Simulation summary

Compound & Symmetry & System & Functional & Remark & Result & expt. \\
\hline
CoNi$_{2}$Cu & P2/m, #10 & (010) biaxial strain, ε = -3.6% & LAK & - & net spin moment 0.8 Bohr magnetons per atom & - \\
cobalt monosilicide & P6$_{3}$/mmc, #194 & - & PBE & - & formation energy 0.1 eV per atom & CoSi (P213): formation enthalpy = -100.3 kJ/mol \\
TiPt$_{2}$NiSi$_{4}$ & Pm, #6 & (010) biaxial strain, ε = +2.4% & PET-OMat-S (machine-learned potential) & - & volume per atom 15 Å^3/atom & - \\
IrCo & R-3m & +3.6% uniaxial strain along [11-20] & LDA & - & near-Fermi-level density of states (DOS, window half-width ≈ 0.4 eV) 1.317 states/eV per atom; largest on-site spin moment 1.348 μB; axial stress under uniaxial loading (tensile positive) 15.97 GPa & - \\
vacancy-ordered double perovskite rubidium hexabromoplatinate(IV) & - & at the lattice parameters of Rb$_{2}$SeBr$_{6}$ & PBE & - & G$_{VRH}$ 4.43 GPa; isotropic Young's modulus in the Voigt–Reuss–Hill (VRH) scheme 11.21 GPa; c$_{11}$ 12.81 GPa; c$_{12}$ 5.53 GPa; c$_{44}$ 5.05 GPa & - \\
HfSi$_{3}$C$_{2}$Ge$_{2}$ & P3m1, #156 & P = 16 GPa & PBE & - & change in cell volume -9.821 % & - \\
GaAl$_{2}$As$_{3}$ & I-4m2, #119 & - & PBEsol & - & calculated minimum direct band gap 1.058 eV & - \\
W3MoO12 & I4mm & +1.6% uniaxial strain along [001], other dimensions held & HSE06@PBE & - & calculated minimum direct band gap 1.985 eV & - \\
Sr2HfSnO6 & Fm-3m & on the lattice of Sr2HfGeO6 & PBEsol & without LO-TO splitting & maximum zone-center phonon frequency (no LO-TO splitting) 981 cm^-1 & - \\
NiSi2 & Fm-3m & - & WC & - & Fermi-level density of states 0.294 states/eV per atom; average v$_{F}$ 6.682 10⁵ m/s & - \\
CaCdSn2 & P4/mmm & +1.2% biaxial strain in the (001) plane & revTPSS & - & near-Fermi-level density of states (DOS, window half-width ≈ 0.2 eV) 0.387 states/eV per atom; elastic strain energy 0.918 meV per atom; direction-averaged in-plane stress σ$_{ip}$ (positive for tension) 1.007 GPa & - \\
β-divanadium nitride & - & ε_[11-20] = +0.5%, uniaxial & PBEsol & - & mean transverse strain ε$_{trans}$ -0.135 % & - \\